DFT results

ωB97X-D3(BJ) run on gaseous InCl(PH3), name: chloro(phosphine)indium finished: zero point energy (ZPE) = 0.733 eV, min. harmonic vib. freq. = 88 1/cm, largest harmonic wavenumber = 2508 1/cm
DFT-r2SCAN run on am-Ga₂O₃, interstitial H (charge +1) (remark: not checked against measurements; a learned potential made the glass; without the cell's charged background, about 0.2 eV higher per unit of positive charge; with the core hole its sign may differ; some sites include a lasting rearrangement of the glass) finished: O 1s core-level shift ΔEB in the initial-state approximation, averaged over O within 4 Å of the defect excluding hydroxyl groups and referenced to those atoms without the defect (mean value for 16 sites) = 0.12 eV, O 1s core-level shift ΔEB in the initial-state approximation, averaged over O within 4 Å of the defect excluding hydroxyl groups and referenced to those atoms without the defect (lowest value among 16 sites) = -0.04 eV, initial-state ΔEB(O 1s) (mean for non-hydroxyl O within 4 Å of the defect, referenced to the same atoms in the defect-free cell, highest of 16 sites) = 0.20 eV
dielectric-dependent range-separated hybrid r2SCAN run on W adatom, Se side, on free-standing monolayer Janus 2H-WSSe (remark: the same atoms are lower as another defect; such values missed their lab check) finished: ε(+1/0) − Ev = 0.80 eV, Ec − ε(+1/0) = 1.97 eV, defect level ε(+1/0) with respect to the vacuum level = -5.32 eV, ε(0/-1) − Ev = 2.66 eV, Ec − ε(0/-1) = 0.10 eV, defect level ε(0/-1) with respect to the vacuum level = -3.45 eV
DFT-r2SCAN run on Si [Fd-3m], Lomer edge dislocation, Burgers vector 1/2⟨110⟩, line along ⟨110⟩, glide plane (001), core structure: 5/7 ring, dipole array with cores 19 Å apart (remark: not checked against measurements; the crystal between the cell's cores is strongly sheared) finished: length of the most compressed or shortest Si-Si bond at the core = 2.27 Å, max. Si-Si bond length (dislocation core) = 2.56 Å